First-principles data

## amorphous In-Ga-Zn oxide (In:Ga:Zn = 3:1:1), O atom (neighbours In at 2.11 Å (which has 6 O), In at 2.11 Å (5 O), In at 2.17 Å (6 O), In at 2.58 Å (4 O); 3.72 Å from the defect) at an O vacancy holding one H (charge -1; as H on metal; the missing O was bonded to 2 In and 2 Zn; nearest metals Zn at 1.9 Å, In at 2.2 Å, In at 2.3 Å, Zn at 2.3 Å and Zn at 3.0 Å)
r²SCAN results
remark: not checked against measurements; a learned potential made the glass; it may ionize in a larger cell; metals trap two of the electrons, and in HSE06 such forms are almost never as stable as charge +1; without the cell's charged background, about 0.2 eV higher per unit of positive charge; with the core hole its sign may differ
O 1s XPS binding energy shift (initial-state approximation) referenced to the mean of all O sites in the defect-free film: -0.01 eV
defect-induced initial-state shift in the O 1s binding energy of the same atom: -0.28 eV

## S-substituted 3C-SiC (F-43m) at a doping level of 1.5×10²¹ atoms/cm³ (3.12% of Si lattice positions), periodic array of neutral dopants, at the undoped r2SCAN lattice, site symmetry 3m, no spin-orbit coupling
LAK on r2SCAN geometries results
remark: not checked against measurements
calculated mean energy of the in-gap impurity band above the valence band maximum: 1.40 eV
calculated energy of the in-gap impurity band bottom with respect to the valence band edge: 1.07 eV
calculated in-gap impurity band maximum above the valence band edge: 1.52 eV
fractional occupancy f of the in-gap impurity band: 100 %
S character of the in-gap impurity band: 24 %
total projected weight of the in-gap impurity states on S's neighbors: 39 %

## clean β-Si3N4(10-10) surface, C atom (in C6H6N; bonded to H and 2 C; one of 4 alike) of reacted aniline (split into C6H6N (on Si) and H (on N)), coverage 0.76 per nm²
r2SCAN+rVV10 results
remark: other products may be lower
d(C–H): 1.08 angstrom
C-C bond length (min): 1.37 angstrom
maximum bond distance r_max(C–C): 1.40 angstrom
height relative to the topmost heavy atom of the surface before adsorption: 2.8 angstrom

## monoclinic gallia, (Ti_Ga–O_i) defect complex, charge -1, on the Ga site with 6 O at 1.94 to 2.07 Å
r²SCAN results
remark: such values missed their lab check, which had only other elements
initial-state contribution to the Ga 2p XPS binding-energy shift from the pristine crystal, averaged over 2 atoms 2.3 Å from the defect centre: -0.85 eV
initial-state shift in Ga 2p core-electron binding energy (ΔCEBE) from its perfect-crystal value, for a single atom 2.8 Å from the defect center: -0.21 eV
initial-state shift in Ga 2p core-electron binding energy (ΔCEBE) from its perfect-crystal value, for a single atom 3.5 Å from the defect center: -0.60 eV
initial-state shift in Ga 2p core-electron binding energy (ΔCEBE) from its perfect-crystal value, for a single atom 3.9 Å from the defect center: -0.29 eV

## c-boron nitride, (Vac_B–H_i) defect complex, charge -1, spin 1/2, about Cs symmetry, nucleus: N with 4 B at 1.56 to 1.58 Å, 2.43 Å from the atom with the most spin
DD-PBE0 on HSE06 geometries results
¹⁴N isotropic hyperfine coupling constant: 7.17 MHz
¹⁴N dipolar HFCC A_dip (A∥ = A_iso + 2A_dip): 2.59 MHz
CQ(¹⁴N): 0.14 MHz
Voronoi spin population of the atom: 0.040 electrons

## TiB2 in P6/mmm, AlB2-type structure, in shear on (0001) along [1-100], other stresses relaxed
r²SCAN results
strain perpendicular to the slip plane at a shear strain of 21%: 5.0 %
strain perpendicular to the slip plane at a shear strain of 24.5%: 6.6 %
strain perpendicular to the slip plane at a shear strain of 28%: 8.3 %
strain perpendicular to the slip plane at a shear strain of 31.5%: 10.1 %
strain perpendicular to the slip plane at a shear strain of 35%: 12.1 %

## the reaction SiH3CH3* → SiH2CH3* + H* on Si-terminated C54-TiSi2(111) precovered with 15.4 F per nm², 1.36 nm² cell
optB88-vdW//rev-vdW-DF2 results
remark: the same calculation in rev-vdW-DF2 missed its lab check on clean surfaces' barriers; the surface itself rearranges; the layer rearranges into a lower form than its reference; the layer has a lower arrangement that the search missed; counts from the reactant's rearranged layer; the top may be too high, as its layer is in a higher form than the reactant's; may include a further rebuilding of the surface
activation energy (Ea) relative to the adsorbed reactant state: 2.06 eV

## (Sr, Hf) co-substituted perovskite BaTiO3 (1 Sr on Ba sites and 1 Hf on Ti sites per 8 formula units), one quasi-random cell, stress-free, space group R3m, pseudocubic axes a ≤ b ≤ c
LDA results
remark: the same calculation in PBEsol on the r2SCAN+rVV10 structure missed its lab check
aa component of the electronic dielectric tensor: 5.91
high-frequency relative permittivity ε∞ in the b direction: 5.91
electronic (ion-clamped) permittivity along c: 5.91

## Cl loss from SiH3Cl* to give SiH3* and Cl* on the Si-terminated (110) facet of Mo3Si already carrying 5.9 I adatoms per nm², 1.35 nm² cell
optB88-vdW//rev-vdW-DF2 results
remark: the same calculation in rev-vdW-DF2 missed its lab check on clean surfaces' barriers; an adsorbed state may be short-lived
reverse Ea relative to isolated adsorbed products: 0.21 eV

## hexagonal lanthanum(III) oxide in No. 164, Zn_La, charge -2, spin 1/2, about Cs symmetry, nucleus: O with 4 La at 2.35 to 2.41 Å, 3.75 Å from the atom with the most spin
r2SCAN on HSE06 geometries results
remark: this charge is never the stable one; in a test radical the isotropic part was over 25% off the all-electron value
Fermi contact hyperfine coupling a_iso of ¹⁷O: -8.18 MHz
A_dip(¹⁷O) (A∥ = A_iso + 2A_dip): -3.72 MHz

## 3C-carborundum in No. 216, (Vac_C–H_i) defect complex, 3C polytype, charge +3, nearly C3v symmetry
RPBE at r2SCAN's lattice results
remark: the H fills the vacancy
d_min(H–Si) at the defect: 1.835 angstrom

## Ru2Al3 in No. 139, V_Al–Ar complex, the lowest of the inequivalent Al sites, Ar next to 5 Ru and 9 Al, including the vacancy's formation, Ar taken from Ar gas, removed Al referred to the pure element
PBEsol on rescaled r2SCAN geometries results
remark: not checked against measurements
solution energy E_sol excluding zero-point energy: 8.17 eV
solution energy with zero-point vibrational energy (ZPVE) evaluated at the r2SCAN level: 8.21 eV

## reaction AlCl3* → AlCl2* + Cl* on Al-terminated RuAl(100) precovered with 2.5 Me-amd per nm², 1.61 nm² cell, Me-amd: N,N'-dimethylacetamidinate
harmonic transition-state theory on RPBE//rev-vdW-DF2 results
remark: the barrier may be too high, as the path starts above the reactants' lowest state; the saddle has no imaginary mode on a rigid slab; may be too fast, as any rise to the separated fragments isn't counted
common logarithm of the reaction probability per surface collision from the gas phase at 300 °C, layer blocking not included: -6.6

## trimethylsilylated α-cristobalite SiO2(101) with 2.4 OSiMe3 and 2.4 OH per nm², etch step (*O)Si(CH3)3 + HF(g) + H2O(g) → *OH + H2O(g) + SiF(CH3)3(g) (HF breaking the last Si-O back bond, with H2O as the proton's relay), 1.63 nm² cell
rev-vdW-DF2//r2SCAN+rVV10 results
remark: not checked against measurements
total co-adsorption energy of the two molecules in the initial state, negative for binding: -1.39 eV
ΔE (separated reactants → separated products): -0.51 eV
reaction energy with products still adsorbed, relative to the separated reactants: -1.36 eV
total desorption energy of both gaseous products: 0.86 eV

## w-aluminium nitride, (O_N–O_N) defect complex, charge -1, spin 1/2, about C1 symmetry, nucleus: Al with 4 N at 1.87 to 1.90 Å, 3.2 Å from the atom with the most spin
DD-PBE0 on HSE06 geometries results
remark: this charge is never the stable one
²⁷Al quadrupolar coupling constant: 2.17 MHz
Voronoi spin population of the atom: 0.009 electrons

## diamond-cubic germanium, Tc_Ge, in its lowest form at each charge
HSE06 results
ΔE^f (q = 0, hydrostatic, ΔV/V0 = -1.5%): -3 meV
ΔE^f (q = 0, hydrostatic, ΔV/V0 = +1.5%): 4 meV
ΔEf at -2% biaxial strain in the (001) plane, lowest-energy defect orientation, q = 0: -47 meV
formation energy at -1% strain under [110] uniaxial stress relative to the unstrained crystal, charge state 0, energetically most favourable orientation: -9 meV
formation energy at +1% strain under [110] uniaxial stress relative to the unstrained crystal, charge state 0, energetically most favourable orientation: -3 meV

## gas-phase formation of SiH(NH2)3 and HCl from SiHCl(NH2)2 and NH3 by protonolysis
ωB97M-V//ωB97X-D3(BJ) results
remark: this method missed its lab check on activation energies
ΔHTS (298 K, singlet, step 1 of 2, vs. separated reactants): 18.5 kJ/mol

## clean monoclinic ZrO2(001) surface, etch step CF3I(g) → CF3 (on 1 O and 1 Zr) + I (on 2 Zr), with the surface's O-Zr formed (CF3I breaking its C-I bond), 1.07 nm² cell
r2SCAN+rVV10 results
remark: the surface is metastable, as it has a lower form
QTAIM charge of the reacting Zr atom in the transition state: 2.61 e
QTAIM charge of the reacting O atom in the transition state: -1.14 e
QTAIM charge of the reacting C atom in the transition state: 1.94 e
QTAIM charge of the reacting I atom in the transition state: -0.19 e

## 2H polytype of MoS2 (P63/mmc) with zirconium replacing 12.5% of the molybdenum (2.3×10²¹ dopant atoms per cm³), bulk layered crystal, periodic array of neutral dopants, at the undoped r2SCAN+rVV10 lattice, no spin-orbit coupling
TASK on r2SCAN+rVV10 geometries results
remark: the same calculation in HSE06 missed its lab check
m*_opt (undoped host + jellium, same hole concentration): 1.07 m_e
unscreened plasma energy of the undoped host at the same hole concentration with a jellium background: 2.43 eV

## substrate-free Hf0.5Zr0.5O2 film with a thickness of 3 cation layers, cut parallel to the (001) plane of the polar Pca21 crystal, polar axis c, Hf and Zr in alternate planes, 1×2 cell, with 1 × (O²⁻ added on the positive face and O²⁻ taken off on the negative face) per 53 Å² cell
r2SCAN+rVV10 results
remark: the same calculation in HSE06 missed its lab check; it may have no barrier to the lower form; only metastable; the k-mesh can miss a band edge
ionisation energy I from bulk Ev at the surface with positive bound charge: 8.51 eV
IP (bulk VBM, P⁻ surface): 7.75 eV

## Si2N2O, recoiling Si atom, sinoite structure, axes c < b < a, bonded to 3 N and 1 O, 200-atom cell at 0 K, kicked about 3° off [010], 31° from pointing at a bonded neighbour, on a line that passes 0.9 Å from the N atom 1.5 Å ahead, one trajectory after a recoil of 51.4 eV
PBEsol on r2SCAN geometries results
remark: not checked against measurements
highest potential energy of any trajectory frame, referenced to the ideal crystal: 36.22 eV

## Si(110) slab with H atoms on the remaining surface sites, band of the symmetric Ge-Cl stretch of Cl bonded to Ge (mixed with the Ge-Si stretch of Si bonded to Ge and three Si; motion of the slab's own bonds; one mode per cell) at the reacting site after the step GeCl4(g) → GeCl3* + Cl* (at two bonded surface atoms (bare Si and bare Si)), 1.3 nm² cell
r2SCAN+rVV10 results
remark: not checked against measurements; the product may have lower forms; less sure, as it couples to atoms that were held
absolute IR intensity A per cell (E-field perpendicular to the surface): 7.5 km/mol

## Ti(CH3)Cl3 adsorbed on Al-terminated γ-TiAl(110) precovered with 3.7 CH3CH(CH2)CH3 per nm², 1.37 nm² cell
r2SCAN+rVV10//rev-vdW-DF2 results
remark: the same calculation in rev-vdW-DF2 missed its lab check on clean surfaces; the layer rearranges into a higher form than its reference, and a lower one may exist; may include a further rebuilding of the surface; the slab's lower magnetic state isn't used
adsorption energy, with more negative values meaning stronger binding: -0.58 eV
ΔΔE_ads vs. clean surface (positive = weaker binding): 1.92 eV

## niobium diboride in No. 191, iridium interstitial migration
RPBE on r2SCAN geometries results
remark: not checked against measurements
migration barrier within the (001) plane: 4.20 eV
upper-bound activation energy for migration in three dimensions: 4.44 eV
transition-state solution energy of Ir, highest saddle, vs. elemental bulk Ir: 10.40 eV
energy of the true interstitial relative to the lowest-energy configuration, in which it occupies a host site: 4.07 eV
activation energy for migration as a true interstitial, with no stop on a host atom's site: 0.19 eV